Computed values

formula	symmetry	method	result	lab value
MgAl$_{2}$HfN$_{4}$	R$\bar{3}$m	r2SCAN	density 5.87 g/cm³; energy above competing phases 171 meV/atom; cohesive energy 5.79 eV/atom	-
Li4CaSn4Te7	P3m1	r²SCAN+rVV10	density 5.23 g/cm³; energy above competing phases 19 meV/atom; cohesive energy 3.31 eV/atom	-
TiGeO4	Cmcm	r2SCAN	density 4.39 g/cm³; energy above competing phases 144 meV/atom; cohesive energy 5.72 eV/atom	-
Ba$_{2}$AuH$_{2}$	I4/mmm	r2SCAN	density 6.29 g/cm³; energy above competing phases 61 meV/atom; cohesive energy 3.07 eV/atom; states at Fermi level 0.48 per eV per atom	-
KAlBr$_{4}$	P2$_{1}$2$_{1}$2$_{1}$	r2SCAN	density 2.92 g/cm³; energy above competing phases -42 meV/atom; cohesive energy 3.22 eV/atom	-
KNi$_{3}$PbS$_{2}$	R$\bar{3}$m	r2SCAN	density 5.38 g/cm³; cohesive energy 3.87 eV/atom; states at Fermi level 0.09 per eV per atom	-
CoAsO$_{4}$	I4$_{1}$md	r²SCAN+U	density 6.12 g/cm³	-
Cu$_{5}$Te$_{2}$Br	P2$_{1}$2$_{1}$2$_{1}$	r2SCAN	density 7.03 g/cm³; cohesive energy 3.25 eV/atom	-
La$_{2}$Ir$_{3}$Al	R$\bar{3}$m	PBE	density 12.56 g/cm³; energy above competing phases -23 meV/atom; cohesive energy 6.44 eV/atom; states at Fermi level 0.40 per eV per atom	-
Sc$_{6}$CoTe$_{2}$	P$\bar{6}$2m	r²SCAN+rVV10	density 5.03 g/cm³; energy above competing phases -7 meV/atom; cohesive energy 4.63 eV/atom; states at Fermi level 0.96 per eV per atom	-
MoI$_{2}$F$_{6}$	Fmm2	optB86b-vdW	density 4.10 g/cm³; energy above competing phases 18 meV/atom; states at Fermi level 0.40 per eV per atom	-
Cs$_{3}$CuTeS$_{9}$	Cmce	r²SCAN+rVV10	density 3.57 g/cm³; energy above competing phases -5 meV/atom; cohesive energy 3.26 eV/atom	-
B1 ScSb	-	r2SCAN	density 5.44 g/cm³; energy above competing phases -209 meV/atom; cohesive energy 4.41 eV/atom; states at Fermi level 0.14 per eV per atom	cohesive energy 774 kJ/mol (heats of formation)
VO	Pmmn	r2SCAN	density 5.72 g/cm³; cohesive energy 5.98 eV/atom	VO (Fm-3m): density 5.76 g/cm³ (288 to 298 K), cohesive energy 1195 kJ/mol, or 6.193 eV per atom (heats of formation)
ThRhGa	P$\bar{6}$2m	r²SCAN+rVV10	density 11.16 g/cm³; energy above competing phases -57 meV/atom; cohesive energy 6.02 eV/atom; states at Fermi level 0.57 per eV per atom	-
NbRe	Pm$\bar{3}$m	r2SCAN	density 14.27 g/cm³; cohesive energy 7.34 eV/atom; states at Fermi level 0.22 per eV per atom	Nb0.5Re0.5 (alloy, σ, P42/mnm): density 14.4 g/cm³
LaRh	Pnma	PBEsol	density 8.87 g/cm³; states at Fermi level 0.38 per eV per atom	-
CsRb$_{2}$BiO$_{4}$	Pmn2$_{1}$	r²SCAN+rVV10	density 5.11 g/cm³; energy above competing phases 38 meV/atom; cohesive energy 3.47 eV/atom	-
LiMgCd	Cmcm	r2SCAN	density 4.09 g/cm³; energy above competing phases 8 meV/atom; cohesive energy 1.65 eV/atom; states at Fermi level 0.26 per eV per atom	-
Li15Cu8Si8	F-43m	r2SCAN	density 3.60 g/cm³; energy above competing phases 24 meV/atom; cohesive energy 3.23 eV/atom; states at Fermi level 0.26 per eV per atom	-
CrSBr	Pmmn	r2SCAN	density 3.86 g/cm³; energy above competing phases -13 meV/atom; cohesive energy 3.67 eV/atom	density 4.148 g/cm³ (single crystal, 100 K, X-ray density, single-crystal X-ray diffraction)
BaAu$_{2}$(SO$_{4}$)$_{4}$	C2/m	r²SCAN+rVV10	density 4.26 g/cm³; energy above competing phases -31 meV/atom; cohesive energy 4.34 eV/atom	-
Co$_{2}$Sn$_{3}$Te$_{3}$	R$\bar{3}$	r2SCAN	density 7.41 g/cm³; energy above competing phases 28 meV/atom; cohesive energy 3.44 eV/atom	CoSn1.5Te1.5 (alloy, trigonal, R-3): density 7.5 g/cm³ (calculated from X-ray cell)
TlNbWO$_{6}$	Imma	r2SCAN	density 6.89 g/cm³; energy above competing phases 3 meV/atom; cohesive energy 6.07 eV/atom	-
Ba(BrO$_{3}$)$_{2}$	Cm	optB86b-vdW	density 3.82 g/cm³	-
Zn$_{2}$PF	I$\bar{4}$2d	r2SCAN	density 4.31 g/cm³; energy above competing phases 157 meV/atom; cohesive energy 2.79 eV/atom	-
Sc2TiSb3	R-3m	PBE	density 5.68 g/cm³; energy above competing phases 22 meV/atom; cohesive energy 4.37 eV/atom; states at Fermi level 0.60 per eV per atom	-
NaCl-type ScH	-	r2SCAN	density 3.27 g/cm³; energy above competing phases 206 meV/atom; cohesive energy 3.54 eV/atom; states at Fermi level 0.75 per eV per atom	-
PaGa	Cmcm	r2SCAN	density 11.00 g/cm³; energy above competing phases 107 meV/atom; cohesive energy 4.83 eV/atom; states at Fermi level 1.60 per eV per atom	-
K$_{2}$TiAs$_{2}$O$_{6}$	R$\bar{3}$m	r2SCAN	density 3.82 g/cm³; energy above competing phases 48 meV/atom; cohesive energy 4.73 eV/atom	-
W$_{2}$O$_{3}$Cl$_{6}$	Cmm2	r²SCAN+D4	density 3.66 g/cm³; energy above competing phases 23 meV/atom	-
CuInHfO$_{4}$	R3m	r2SCAN	density 6.89 g/cm³; energy above competing phases 336 meV/atom; cohesive energy 5.49 eV/atom	-